First-principles data

compound; space group; case; method; computed widest gap near the Fermi level [eV]; computed gap between filled and empty levels [eV]
Cd2HgZnSe4; Amm2, #38; neutral V_Se center (next to 2 Cd and 2 Zn), 32 atoms/cell; r²SCAN; 0.966; 0.966